Crystal	Case	Functional	Remark	Difference in mean electrostatic potential at the atomic sites (upper layer minus lower) [mV]
a parallel bilayer of GaSe-type AlTe in AbbA BccB stacking	sites lettered from the bottom, anions in capitals	rev-vdW-DF2 with spin-orbit coupling	not checked against measurements	-28.7